Computed values

## YScRuIn (P4mm)
r2SCAN results
single-crystal elastic constant C11: 176 GPa
single-crystal elastic constant C12: 45.0 GPa
single-crystal elastic constant C13: 70.8 GPa
single-crystal elastic constant C33: 105 GPa
single-crystal elastic constant C44: 51.7 GPa
single-crystal elastic constant C66: 45.3 GPa

## Ba2EuRuO6 (C2/m)
r2SCAN results
d<sub>NN</sub>(Ru–O): 1.95 angstrom
d<sub>NN</sub>(Eu–O): 2.26 angstrom
d<sub>NN</sub>(Ba–O): 2.86 angstrom

## ScZrIn (P6<sub>3</sub>/mmc)
r2SCAN results
enthalpy of formation: -0.42 eV atom⁻¹

## NaV2SbO8 (C2/m)
r2SCAN results
average Bader charge of Na: 0.91 e
average Bader charge of V: 2.28 e
average Bader charge of Sb: 3.16 e
average Bader charge of O: -1.08 e